Simulation summary

We ran r²SCAN on BiScSe (space group Pnma, orthorhombic) and found that its calculated band gap Eg is 0.35 eV.

As measured, Dy2O3 (Ia-3) has a shear modulus of 64.4 GPa (Mn2O3 type, polycrystal, 298 K, resonance) and a Young's modulus of 170.5 GPa (ceramic, pore-free). When Dy2O3 (space group Ia-3, cubic) is calculated with r²SCAN, the G-modulus is 68 GPa and the elastic modulus (E) is 177 GPa.

We ran RPBE on the (0 1 0) facet of ScInSn (space group Cmcm, orthorhombic) and found that its RPBE ΔE_ads(*O) is -1.52 eV, its CO adsorption energy using the revised PBE functional of Hammer, Hansen and Nørskov is -1.04 eV and its energy of adsorption of O minus that of CO using the Hammer–Hansen–Nørskov revised PBE (RPBE) functional is -0.48 eV.

We ran r2SCAN+rVV10 on the (101) surface of Tl3PbBi (space group C2/m) and found that its work function φ is 3.70 eV.

When Ba7W4O19 (space group C2/m, monoclinic) is calculated with HSE, the calculated band gap Eg is 4.26 eV.

When Pd2AgBi (space group Fm-3m) is calculated with r²SCAN, the theoretical density is 12.10 g/cm3, the ΔE vs. competing phases is 17 meV atom⁻¹, the E_coh per atom is 3.53 eV atom⁻¹ and the D(EF) is 0.34 per eV per atom.

When Zn8WP8Se7S16 (space group Cm, monoclinic) is calculated with r2SCAN+D4, the formation energy from the elements is -0.36 eV atom⁻¹.

We ran r²SCAN on the (1 1 4) facet of Ta2VB4 (space group Immm, orthorhombic) and found that its specific surface energy is 3.10 J m⁻².